{"formula": "FeCoB2", "sg": "P2_1/m", "xc": "PET-OMat-S (machine-learned potential)", "shear modulus (Hill average) [GPa]": 144.3, "Young's modulus (Hill average) [GPa]": 369.4}
{"formula": "Cr2MoSi", "sg": "Ama2", "xc": "PBEsol", "remark": "doubtful: it includes the strain energy of another functional's geometry", "formation energy [eV per atom]": -0.33}
{"formula": "AlBP2", "sg": "Pmc2_1", "xc": "HSE06@PBE", "computed band gap [eV]": 1.02}
{"formula": "SnGeS2", "sg": "Cm", "case": "(010) surface, 7.7 Å film", "xc": "PET-OMat-S (machine-learned potential)", "surface energy [J/m²]": 0.13}
{"formula": "LiSr3SbO6", "sg": "R-3c", "case": "V_Sr^{×}, pure-element reservoirs, 44-atom supercell", "xc": "PBE", "formation energy [eV]": 8.17}
{"formula": "PdSe2", "sg": "Pa-3", "case": "(001) surface, 9.2 Å film", "xc": "RPBE", "density of states within about 0.2 eV of the Fermi level [states/eV per atom]": 0.404}
{"formula": "alpha-Sn", "sg": "Fd-3m", "case": "(111) surface, 15.1 Å film, hydrogen-capped", "xc": "WC", "work function [eV]": 4.47}
{"formula": "Nb2MoCN2(11-20) surface", "sg": "P-6m2", "case": "5.9 Å thin film", "xc": "PBE", "surface energy [J/m²]": 2.58}